First-principles data

beta-N4Si3, point defect Ir(Si), +1 charge state, 1 × 10²⁰ defects per cm³, excluding scattering by free carriers, isotropic average by PBEsol (partly with r2SCAN force constants) + T-matrix and Boltzmann transport (remark: the same calculation in r2SCAN missed its lab check on dopants that give free carriers; the defect's scattering is probably a little low; this method makes the pure crystal's conductivity far too high) → added lattice thermal resistivity Δ(1/κL) at 300 K 16 m K/kW